Calculated properties

ZrTe2 (zirconium telluride) (space group P-3m1) by DFT-LDA => DOS near E_F (about ±0.2 eV) 0.332 states/eV per atom, average electron speed at the Fermi level 5.382 10⁵ m/s
TaGe (tantalum germanide) (space group P6_3/mmc) by DFT (PBE) => DOS near E_F (about ±0.2 eV) 0.842 states/eV per atom, average electron speed at the Fermi level 4.082 10⁵ m/s
Au (space group Fm-3m) by DFT (PBE) => DOS near E_F (about ±0.2 eV) 0.281 states/eV per atom, average electron speed at the Fermi level 13.50 10⁵ m/s, Voigt–Reuss–Hill shear modulus 20.97 GPa, Young's modulus E in the Hill approximation 60.06 GPa, stiffness matrix element C11 163.0 GPa, stiffness matrix element C12 139.1 GPa [experiment: shear modulus = 28.5 GPa (fcc), Young's modulus = 78 GPa (293 K), C11 = 192.44 GPa (single crystal, 296.5 K), C12 = 159 GPa (fcc)]
CoNiCuAl (space group I-4m2) by WC => DOS near E_F (about ±0.2 eV) 1.215 states/eV per atom, average electron speed at the Fermi level 1.825 10⁵ m/s, DOS spin polarization near E_F -62.35 %, largest atomic spin magnetic moment 0.691 Bohr magnetons
OsIrS4 (osmium iridium sulfide) (space group P2/m), at the lattice parameters of OsIrSe4 by rVV10 => DOS near E_F (about ±0.2 eV) 0.968 states/eV per atom
Sr4Al2PN (space group Amm2) by r2SCAN meta-GGA => DOS near E_F (about ±0.2 eV) 0.386 states/eV per atom
intermetallic IrCuAl2 (space group P4/mmm) by LAK => DOS near E_F (about ±0.2 eV) 0.256 states/eV per atom, average electron speed at the Fermi level 6.994 10⁵ m/s
NbSe2 (niobium selenide), two-dimensional crystal by DFT (PBEsol) => DOS near E_F (about ±0.2 eV) 0.869 states/eV per atom